We ran SOGGA on Sc5NiAg4 intermetallic [P4/mmm] and found that its computed electronic band gap is 0.00 eV.

When Hf5Nb3In4 intermetallic [Cm] is calculated with hybrid DFT (HSE06), the computed electronic band gap is 0.00 eV.

We ran hybrid DFT (HSE06) on RbLi2AcBi2 intermetallic [C2/m] and found that its computed electronic band gap is 1.14 eV.

When a (001) film of VMo11 (about 13 Å thick ({110} on the underlying cubic axes)) is calculated with hybrid DFT (HSE06), the computed electronic band gap is 0.00 eV.

As measured, bulk TaPt (phase not stated) has a band gap of 0 eV (a metal, no gap). When the (101) surface of TaPt [P4/mmm] (9.2 Å film) is calculated with MGGAC, the computed electronic band gap is 0.00 eV.

We ran hybrid DFT (HSE06) on the (110) surface of Y4Ag3Zn intermetallic [P4/mmm] (10.1 Å slab) and found that its computed electronic band gap is 0.00 eV.

When the (11-20) surface of GaSiO3 [P-31m] (7.0 Å film) is calculated with hybrid DFT (HSE06), the computed electronic band gap is 4.68 eV.

When the (100) surface of CaNiCN [P4/nmm] (8.6 Å film) is calculated with DFT-PBEsol, the computed electronic band gap is 0.00 eV.

When the (001) surface of LuPtAl intermetallic [Pnma] (11.5 Å slab) is calculated with DFT-PBEsol, the computed electronic band gap is 0.00 eV.

We ran HSE06+D3 on a two-dimensional crystal of hafnium tin platinum selenide HfSnPtSe6 [Cm] (1-layer-thick film) and found that its computed electronic band gap is 1.60 eV.

We ran M08-HX on Na3AsS4 [Pmn21] and found that its computed electronic band gap is 5.46 eV.

When the lanthanum platinum silicide La3Pt2Si4 [C2/m] is calculated with DFT (LDA), the computed electronic band gap is 0.00 eV.

We ran DFT (r2SCAN) on a (100) thin film of zirconium tantalum carbide Zr3Ta2C5 (roughly 14 Å in thickness, corresponding to a {211} face of the cubic parent) and found that its computed electronic band gap is 0.00 eV.

When the tungsten molybdenum chromium nitride WMo2CrN4 [P-6m2] is calculated with hybrid DFT (HSE06), the computed electronic band gap is 0.00 eV.

When Ag8Cu intermetallic [R-3] is calculated with HISS, the computed electronic band gap is 0.00 eV.

When the (110) surface of Nb3Ni2 [I4/mmm] (6.8 Å film) is calculated with DFT-PBEsol, the computed electronic band gap is 0.00 eV.